First-principles data

1. InSiTe3 (P-31m, #162), ultrathin sheet, 1-layer slab: PBEsol+D3 calculated electronic band gap 0.81 eV
2. Ni8Au3 (C2/m, #12): optPBE-vdW (remark: doubtful: it includes the strain energy of another functional's geometry) formation energy per atom 0.11 eV atom⁻¹